Calculated properties

We ran HSE06 on scandium tantalate in P2_1 ((100) biaxial strain, ε∥ = +4.5%, ε⊥ = 0) and found that its theoretical direct gap Eg,dir is 4.785 eV.
When InGa4AlN6 in Cm is calculated with r2SCAN, the electron band mass is 0.19 m_0.
We ran r2SCAN on TaHf3N4 in R-3m (at 1.5 GPa) and found that its mean density of states in a window of roughly ±0.2 eV centred on EF is 0.330 states/eV per atom.
We ran MACE-MPA-0+D3(BJ) (machine-learned potential) on ordered MgSn0.5Si0.5N2 in I-4 ((100) biaxial strain, ε∥ = +3%, ε⊥ = 0) and found that its strain energy Es is 21.30 meV per atom and its average in-plane stress (σxx + σyy)/2 (tensile > 0) is 8.685 GPa.